Formula	Case	Method	Remark	Result
bulk GaSb (F-43m) in which Te substitutes for 6.25% of the Sb (N_Te = 1.1×10²¹ cm⁻³)	neutral dopant repeated periodically, cell clamped at the dopant-free r2SCAN+rVV10 lattice, SO coupling ignored	DFT-r2SCAN	not checked against measurements; the sampled k-points may miss some valleys	Fermi level relative to the conduction band minimum 0.684 eV
hexagonal ZnO (P63mc) in which Ce substitutes for 2.08% of the Zn (dopant concentration 8.8×10²⁰ cm⁻³)	dopants neutral and periodically arranged, cell fixed at undoped r2SCAN, Wyckoff site symmetry m, no SOC	TASK on r2SCAN geometries	not checked against measurements; another form is close in energy, and other methods may prefer it; the relaxation didn't fully converge	εF − εc for the undoped host with a jellium background at matched electron concentration 0.987 eV